Task: estimate the r²SCAN+U result for orthorhombic Mn2TiO6 (No. 58) (remark: without LO-TO splitting).
Answer: top zone-centre optical mode 805 cm^-1